Q: What does DFT-LDA give for Ta₂O₅ in Pbam?
A: The lattice constant a is 5.638 Å, the lattice constant b is 11.71 Å, the lattice constant c is 3.533 Å, the density is 6.291 g/cm³, the mean distance to the nearest neighbour is 1.857 Å and the shortest distance from Ta to its first shell of neighbours is 1.816 Å.
Experimentally, Ta2O5 (β (orthorhombic)) has a density of 8.18 g/cm³ (296 K).

Task: estimate the GGA-PBE result for Al₃AsSb₂ in P4̄m2.
Answer: lattice constant a 4.293 Å, lattice constant c 18.17 Å, density 3.961 g/cm³, mean distance to the nearest neighbour 2.607 Å, shortest distance from As to its first shell of neighbours 2.542 Å and longest distance from As to its first shell of neighbours 2.543 Å